Computed values

With PBE0@PBE, we obtain for PbSiC2 (R3m) (-3% isotropic strain within the (0001) plane) a computed bandgap energy of 1.62 eV.
Calculations on PbSnSTe (Amm2) with rev-vdW-DF2 yield a computed bandgap energy of 0.43 eV.
Calculations on CuInPI (I2_12_12_1) (under +4.5% shear between [010] and [001]) with HSE06 hybrid DFT (remark: doubtful: the step to a band edge, which was taken from another method's bands, may not hold here) yield a computed bandgap energy of 1.01 eV.
With GGA-PBE, we obtain for LiMnNbO4 (P4_322) a computed bandgap energy of 1.18 eV.